{"compound": "Fe2Ge3", "space_group": "No. 116", "method": "DFT-PBE", "average volume per atom [A^3/atom]": 14}